DFT results

Compound	Space group	System	Functional	Remark	Vertical emission energy if radiative (electron capture at charge +1) [eV]	Vertical photoionization energy (electron release from charge 0) [eV]
monoclinic hafnia	P2₁/c, #14	vanadium dopant on a Hf site, spin state with total moment 0 μB for defect charge +1 and 1 μB for defect charge 0	HISS	such values missed their lab check	3.61	6.08